Calculated properties

We ran HSE06 on an O interstitial near where Al₂O₃ meets the (0001) face of Al₀.₂₅Ga₀.₇₅N (4.8 Å into the Al0.25Ga0.75N from interface 1, the Ga face, (0001), of Al0.25Ga0.75N against Al2O3, bonded to 2 Al + 2 Ga at charge +2, bonded to 3 Al at charge -2) (remark: one site in one model; a metastable level; includes a wider rearrangement of the stack; the defect moves or rebonds away from this site; this method missed its lab check; includes rebonding) and found that its vertical level above valence band of Al0.25Ga0.75N (charge +1 to 0) is 2.76 eV, its relaxation energy after the vertical transition (charge +1 to 0) is 1.80 eV and its mass-weighted displacement ΔQ between the charge states (+1/0) is 36.6 amu^½ Å. When an M-phase (P21/c) HfO₂ (001) film with 6 layers of metal ions and vacuum on both sides (2×1 cell, bare, doped with 1 Mg for Hf and 1 O vacancy per 53 Å² cell, dopants in the second cation layer) is calculated with LDA on r2SCAN+rVV10 geometries (remark: the same calculation in r2SCAN+rVV10 missed its lab check), the segregation energy from the film's middle (negative if favorable) is -1.080 eV per Mg. We ran PBEsol on HSE06 geometries on an yttrium dopant on a hafnium site neighboring a scandium dopant on a hafnium site (Y_{Hf}–Sc_{Hf}) in ordered Hf₀.₅Zr₀.₅O₂ [Pc] (polar orthorhombic phase, Hf and Zr in alternate (001) planes, charge -1, spin 1/2, about C1 symmetry, nucleus: Sc with 7 O at 2.05 to 2.32 Å, part of the defect, 2.05 Å from the atom with the most spin) (remark: not checked against measurements; this charge is never the stable one) and found that its quadrupole coupling eQVzz/h of ⁴⁵Sc is 17.9 MHz. When Nd-substituted Pbca ZrO₂ (antipolar orthorhombic), Nd/(all cations) = 6.25%, compensating O vacancy site fraction = 1.56% (clamped to the polar phase's (111) plane at +2% biaxial strain, in its own lowest orientation, one quasi-random Zr30Nd2O63 cell) is calculated with r2SCAN+rVV10, the effective coordination number of Nd is 6.7, the mean bond length of Nd is 2.376 Å, the effective coordination number of Zr is 6.6, the mean bond length of Zr is 2.158 Å, the effective coordination number of O is 3.4 and the mean bond length of O is 2.163 Å. When an O atom (bonded to 4 Ga; 2.57 Å from the defect) at interstitial H (charge -1; as H on metal; nearest metals Ga at 1.7 Å, Ga at 1.8 Å, Zn at 2.7 Å, Zn at 3.0 Å and Ga at 3.1 Å) in a-Ga-Zn-O (cation ratio Ga:Zn = 2:1) is calculated with LAK on r2SCAN geometries (remark: such values missed their lab check; a learned potential made the glass; usually not the lowest form at this charge), the quadrupole coupling C_Q of ¹⁷O is 2.89 MHz. We ran HSE06 on an interstitial hydrogen atom neighboring a sulfur dopant on an oxygen site (Hᵢ–S_{O}) in low quartz (silica) (charge 0, spin 1/2, about C1 symmetry, nucleus: Si with 3 O at 1.60 to 1.61 Å and 1 S at 2.08 Å, 2.91 Å from the atom with the most spin) (remark: this charge is never the stable one; the isotropic part lacks core polarization) and found that its principal ²⁹Si hyperfine value (smallest in size) is -5.86 MHz, its principal ²⁹Si hyperfine value (middle in size) is -6.37 MHz and its principal ²⁹Si hyperfine value (largest in size) is -11.4 MHz. We ran ωB97M-V//ωB97X-D3(BJ) on gaseous RhOCl(PF3)2 (remark: a species has a lower, rearranged form) and found that its ground-state spin multiplicity is 3. When a carbon dopant on an oxygen site (C_{O}) in hexagonal lanthanum oxide (net spin 0 μB at charge +6 and 1 μB at charge +5, in a metastable form at charge +6) is calculated with HSE06 (remark: one charge is never the lowest (negative U); an unsure charge correction; the host also self-traps holes; such energies were too low in their lab check), the vertical emission energy if radiative (hole capture at charge +5) is 0.70 eV and the vertical photoionization energy (hole release from charge +6) is 4.45 eV. We ran LAK on r2SCAN geometries on a Ga atom (bonded to 4 O; 3.83 Å from the defect) at an O vacancy with one H 2.2 Å away (charge -1; as H on metal; the missing O was bonded to 2 Ga and 1 Zn; the metals nearest to the vacant site are Ga at 1.6 Å, Ga at 1.7 Å, Zn at 2.4 Å, Ga at 3.0 Å and Ga at 3.1 Å) in a-Ga-Zn-O (cation ratio Ga:Zn = 5:1) (remark: such values missed their lab check; a learned potential made the glass; metals trap two of the electrons) and found that its quadrupole coupling C_Q of ⁷¹Ga is 16.4 MHz. When an O atom (bonded to 1 In, 2 Ga and 1 Zn; 2.92 Å from the defect) at an O vacancy holding two H (charge +2; as one H on metal and a hydroxyl; the missing O was bonded to 1 In, 1 Ga and 1 Zn; nearest metals Zn at 1.9 Å, Ga at 2.1 Å, In at 2.9 Å, Ga at 3.3 Å and Ga at 3.3 Å) in amorphous In-Ga-Zn oxide (In:Ga:Zn = 1:2:1) is calculated with HSE06 on r2SCAN geometries (remark: such values missed their lab check; a learned potential made the glass; the sign means little, as η is near 1), the quadrupole coupling C_Q of ¹⁷O is -2.67 MHz. We ran GGA-PBEsol on As diffusion along the Σ11 [11̄0] symmetric tilt boundary with a (113) boundary plane in fcc Ir (remark: the same calculation in r2SCAN missed its lab check) and found that its energy of the substitutional As above the most stable state of As there is 0.00 eV and its energy of the pair of substitutional As and a vacancy on Ir sites above the most stable state of As there is 0.98 eV. When TiBr₄ on the Al-terminated (110) surface of γ-TiAl bearing 7.3 Br atoms per nm² (1.37 nm² cell) is calculated with r2SCAN+rVV10//rev-vdW-DF2 (remark: the same calculation in rev-vdW-DF2 missed its lab check on clean surfaces; the surface itself rearranges; an adsorbed state may be short-lived; the layer has a lower arrangement that the search missed; may include a further rebuilding of the surface; the slab's lower magnetic state isn't used; it binds differently on the clean surface), the change in adsorption energy from the clean surface (positive if weaker) is 2.01 eV. We ran r2SCAN on HSE06 geometries on a tungsten dopant on a hafnium site neighboring a lanthanum dopant on a hafnium site (W_{Hf}–La_{Hf}) in m-hafnium oxide (charge -1, spin 1, about C1 symmetry, nucleus: W with 7 O at 1.97 to 2.21 Å, part of the defect and with the most spin) and found that its net spin on the atom (in its Voronoi cell) is 1.443 electrons. We ran r²SCAN on an interstitial oxygen atom neighboring a substitutional gold impurity (Oᵢ–Au_{Si}) in diamond cubic silicon [Fd3̄m] (net spin 0 μB at charge +1 and 1 μB at charge 0) and found that its mass-weighted displacement ΔQ between the charge states (+1/0) is 1.24 amu^½ Å and its largest displacement of an atom between the charge states (+1/0) is 0.07 Å. We ran r2SCAN+rVV10 on an orthorhombic (Pca2_1) Hf₀.₅Zr₀.₅O₂(001) ferroelectric capacitor with N-terminated TiN(111) electrodes at zero bias (8 cation planes thick, ordered alloy, rock-salt TiN strained to fit the film, abrupt single-domain model, polarization counted from cubic fluorite, with 1 O added for each outermost cation at its top interface, polarized toward the top interface) (remark: not checked against measurements) and found that its mean out-of-plane polar cation-anion offset in the bulk is 0.29 Å. We ran r2SCAN on HSE06 geometries on an interstitial ruthenium atom (Ruᵢ) in alpha-alumina (charge +1, spin 1/2, about Ci symmetry, nucleus: O with 4 Al at 1.85 to 1.99 Å, 4.69 Å from the atom with the most spin, mean of 2 alike) (remark: in a test radical the isotropic part was over 25% off the all-electron value) and found that its isotropic ¹⁷O hyperfine coupling a is -5.46 MHz and its axial ¹⁷O hyperfine coupling b (A∥ = a + 2b) is -0.64 MHz. When a phosphorus dopant on a silicon site neighboring a fluorine dopant on an oxygen site (P_{Si}–F_{O}) in sinoite (disilicon dinitride oxide) (charge -1, spin 1/2, about C1 symmetry, nucleus: F with 1 Si at 1.59 Å, part of the defect, 3.33 Å from the atom with the most spin) is calculated with HSE06 (remark: this charge is never the stable one; in a test radical the isotropic part was over 25% off the all-electron value), the principal ¹⁹F hyperfine value (smallest in size) is 1.36 MHz, the principal ¹⁹F hyperfine value (middle in size) is -1.50 MHz, the principal ¹⁹F hyperfine value (largest in size) is -1.97 MHz and the core-polarization part of the isotropic ¹⁹F hyperfine coupling is -0.01 MHz. When a germanium dopant on a selenium site (Ge_{Se}) in rhombohedral bismuth selenide (on the 6c site with 3 Bi neighbours at a mean 2.85 Å, in the growth that favours it most, with chemical potentials relative to the elements of 0 eV for Ge and -0.73 eV for Se) is calculated with r2SCAN+rVV10 with HSE06 band edges (remark: not checked against measurements), the formation energy with Fermi level at valence band top (charge +4) is -0.31 eV, the formation energy with Fermi level at valence band top (charge +3) is 0.13 eV, the formation energy with Fermi level at valence band top (charge +1) is 1.46 eV, the formation energy with Fermi level at valence band top (charge 0) is 1.52 eV, the formation energy with Fermi level at valence band top (charge -1) is 2.09 eV and the formation energy with Fermi level at valence band top (charge -2) is 2.75 eV. When CCN* → CN* + C* on Pt(111) is calculated with harmonic transition-state theory on r2SCAN+rVV10//rev-vdW-DF2 (remark: the same calculation in rev-vdW-DF2 missed its lab check on barriers), the log10 of the forward rate constant in s⁻¹ (200 °C) is -0.3, the log10 of the forward rate constant in s⁻¹ (300 °C) is 2.0, the log10 of the forward rate constant in s⁻¹ (400 °C) is 3.6 and the log10 of the backward rate constant in s⁻¹ (300 °C, per site at unit coverages) is 1.8. We ran LAK on r2SCAN geometries on an In atom (bonded to 6 O; 2.81 Å from the defect) at interstitial H (charge +1; as a hydroxyl; nearest metals In at 2.6 Å, Zn at 2.7 Å, In at 2.8 Å, In at 2.8 Å and Ga at 2.9 Å) in amorphous In-Ga-Zn-O (In:Ga:Zn = 5:1:6) (remark: such values missed their lab check, which had only other elements; a learned potential made the glass) and found that its quadrupole coupling C_Q of ¹¹⁵In is 149 MHz. When an O atom (neighbours Ga at 1.89 Å (which has 5 O), Ga at 1.91 Å (5 O), Zn at 2.09 Å (4 O), Zn at 2.32 Å (5 O); 3.71 Å from the defect) at an O vacancy (charge +2; the missing O was bonded to 1 Ga and 3 Zn; nearest metals Ga at 2.1 Å, Zn at 2.7 Å, Zn at 2.8 Å, Zn at 2.9 Å and Ga at 3.2 Å) in a-Ga-Zn-O (cation ratio Ga:Zn = 1:1) (1 eV broadening, energy scale calibrated to ZnO's measured peak) is calculated with r2SCAN with half a core hole (remark: not checked against measurements; a learned potential made the glass; includes a lasting rearrangement of the glass), the peak cross-section of the O K-edge absorption (1st of 2 peaks) is 1.37 Mb and the peak cross-section of the O K-edge absorption (2nd of 2 peaks) is 0.82 Mb. We ran HSE06 on K on Ga's site in alpha-Ga2O3 [R-3c] (with the pure elements as reservoirs) (remark: not checked against measurements) and found that its formation energy with Fermi level in mid gap is 6.55 eV, its most stable charge with Fermi level in mid gap is -2 e, its formation energy with Fermi level at valence band top (charge +1) is 6.63 eV, its formation energy with Fermi level at valence band top (charge 0) is 7.73 eV, its formation energy with Fermi level at valence band top (charge -1) is 9.23 eV and its formation energy with Fermi level at valence band top (charge -2) is 11.19 eV. When the band of the antisymmetric Ti-O stretch of O bonded to Mo and three Ti (one mode per cell) at the reacting site after the step O-H* + MoO2Cl2 → O-MoO2Cl* + HCl on TiN(111) with a full layer of O on the sites of the next N layer and H on one O in three (0.9 nm² cell) is calculated with GGA-PBEsol (remark: an idealized termination; the product may have lower forms), the mean length of the stretching bonds is 2.131 Å. We ran harmonic transition-state theory on r2SCAN+rVV10//rev-vdW-DF2 on the reaction Ti(N(CH3)2)2Cl2* → Ti(N(CH3)2)2Cl* + Cl* on Si-terminated C54-TiSi2(111) precovered with 5.1 I per nm² (1.36 nm² cell) (remark: the same calculation in rev-vdW-DF2 missed its lab check on clean surfaces' barriers; the barrier may be too high, as the path starts above the reactants' lowest state; the layer rearranges into a higher form than its reference, and a lower one may exist; any barrier to entering the layer is left out; may be too fast, as any rise to the separated fragments isn't counted) and found that its log10 of the reaction probability per collision from the gas (300 °C, if the layer doesn't block it) is -3.8. When a platinum dopant on a silicon site (Pt_{Si}) in 4H-silicon carbide (4H polytype, charge +1, spin 1/2, on the hexagonal site of Si, about Cs symmetry, nucleus: Si with 4 C at 1.86 to 1.88 Å, 3.15 Å from the atom with the most spin) is calculated with HSE06 (remark: the isotropic part lacks core polarization), the isotropic ²⁹Si hyperfine coupling a is 12.9 MHz and the axial ²⁹Si hyperfine coupling b (A∥ = a + 2b) is -0.79 MHz. When an interstitial hydrogen atom neighboring an aluminum dopant on a zinc site (Hᵢ–Al_{Zn}) in zincblende zinc sulfide [F4̄3m] (in its lowest form at each charge) is calculated with HSE06 (remark: not checked against measurements), the change in formation energy at a hydrostatic volume change of -1.5% (charge 0) is 5 meV, the change in formation energy at a hydrostatic volume change of +1.5% (charge 0) is -5 meV, the change in formation energy at -2% biaxial strain in the (001) plane in the most favourable orientation (charge 0) is 13 meV, the change in formation energy at +2% biaxial strain in the (001) plane in the most favourable orientation (charge 0) is 3 meV, the change in formation energy at -1% strain under uniaxial stress along [110] in the most favourable orientation (charge 0) is -11 meV and the change in formation energy at +1% strain under uniaxial stress along [110] in the most favourable orientation (charge 0) is -13 meV. When a single Fe adatom at a triangular-microfacet step edge (B step) on the (0001) face of Ti is calculated with transition-state theory on RPBE with PBEsol's prefactor (remark: the same calculation in r2SCAN+rVV10 missed its lab check on barriers; the adatom is metastable, as it's lower once it enters or rearranges the surface; functionals disagree on its spin; the prefactor is assumed, and may be tenfold off), the rate per path of hopping along the step's foot (25 °C) is 4.7e+09 s⁻¹, the rate per path of hopping along the step's foot (100 °C) is 1.7e+10 s⁻¹ and the rate per path of hopping along the step's foot (250 °C) is 7.3e+10 s⁻¹. When OH⁻ attack on SiH(SiH₃)₂-H (a cluster representing silicon) with Si–H cleavage in water (2 further explicit waters, etchant at 1 mol/L, associative path) is calculated with DLPNO-CCSD(T)/CBS//B3LYP-D4 plus ωB97M-V/SMD solvation (remark: this method missed its lab check; rough, as its top isn't a saddle), the Gibbs energy barrier at 25 °C (largest rise from the reactants or any minimum reached first) is 63.3 kJ/mol and the log10 of the Eyring rate per bond in s⁻¹ (25 °C, 1 mol/L of etchant) is 1.7. When rock-salt GaN co-doped with 6.25 at.% Mg and 2.08 at.% Mo (cation basis) (stress-free, one quasi-random Ga44Mg3MoN48 cell) is calculated with GGA-PBEsol (remark: not checked against measurements), the lattice constant a is 4.234 Å. When α-Ga2O3 (R-3c) with Hf on 1.56% of the Ga sites (6.5×10²⁰ cm⁻³) (periodic array of neutral dopants, at the undoped r2SCAN lattice, no spin-orbit coupling) is calculated with r²SCAN (remark: the same calculation in HSE06 missed its lab check), the calculated change in the band gap on doping (between the host-like band edges) is 0.049 eV. When the gas-phase protolysis Pt(MeCp)(CH3)3 + HBr → Pt(MeCp)(CH3)2Br + CH4 is calculated with transition-state theory with Eckart tunneling on PW6B95-D3(BJ)//ωB97X-D3(BJ) (remark: the same calculation in ωB97M-V missed its lab check on rates), the log10 of the rate constant in cm³ molecule⁻¹ s⁻¹ (100 °C, high-pressure limit) is -26.2, the log10 of the rate constant in cm³ molecule⁻¹ s⁻¹ (200 °C, high-pressure limit) is -23.6, the log10 of the rate constant in cm³ molecule⁻¹ s⁻¹ (300 °C, high-pressure limit) is -21.9 and the log10 of the rate constant in cm³ molecule⁻¹ s⁻¹ (400 °C, high-pressure limit) is -20.6. We ran r²SCAN on Mo on In's site next to Zn on In's site in bixbyite In2O3 [Ia-3] (in its lowest form at each charge) (remark: not checked against measurements) and found that its lowest principal value of the elastic dipole (positive if it expands the crystal) (charge +2, Fermi level at the valence band top) is -6.9 eV, its middle principal value of the elastic dipole (positive if it expands the crystal) (charge +2, Fermi level at the valence band top) is -4.9 eV and its highest principal value of the elastic dipole (positive if it expands the crystal) (charge +2, Fermi level at the valence band top) is -2.1 eV.